DFT results

hydroxylated monoclinic HfO2(-111), with 2.3 terminal OH, 2.3 bridging OH and 2.3 H2O per nm², intact adsorbed MoO2Cl2, coverage 0.76 per nm² by r2SCAN on r2SCAN+rVV10 geometries (remark: a bond of the surface opens) → adsorption-induced vacuum level shift ΔE_vac (relative to the surface without adsorbate) 0.58 eV
α-cristobalite SiO2(101) with 4.9 Q3 silanols (single Si-OH) per nm², reaction O-Co(C5H5)* + H2O2 → O-Co(OOH)* + CpH (co-reactant's ligand exchange; following O-H* + CoCp2 → O-Co(C5H5)* + CpH; the grafted Co is bonded to one O and one OH of the surface), lateral cell area of 1.63 nm² by HSE06-D3(BJ)//r2SCAN+rVV10 (remark: not checked against measurements; the reference surface isn't in its lowest form; the reference surface relaxed to a lower form; the surface rearranged as it relaxed) → adsorption energy prior to reaction, negative for binding -0.50 eV, reaction energy with both reactants and products at infinite separation 0.48 eV, energy of the adsorbed products relative to the separated reactants, before desorption -0.35 eV, desorption energy of the volatile product 0.83 eV